Formula & System & Functional & Remark & Result \\
\hline
m-HfO$_2$ & magnesium–vacancy complex (Mg$_\text{Hf}$–V$_\text{O}$), charge +1, spin 1/2, on the O site with 3 Hf at a mean 2.08 Å, about C1 symmetry, nucleus: Hf with 7 O at 2.08 to 2.29 Å, 3.88 Å from the atom with the most spin & PBEsol on HSE06 geometries & this charge is never the stable one & spin-up minus spin-down electron count in the atom's Voronoi cell -0.001 electrons \\
SiF$_2$ on a NiSi(010) surface terminated by both Ni and Si atoms (indexed with b < a < c) & - & r²SCAN+rVV10//rev-vdW-DF2 & the same calculation in rev-vdW-DF2 missed its lab check; some starts fell apart, so it may be short-lived & adsorption energy (negative values indicate binding) -2.72 eV; formation energy referenced to gas-phase HF, SiH$_4$ and H$_2$ -3.57 eV \\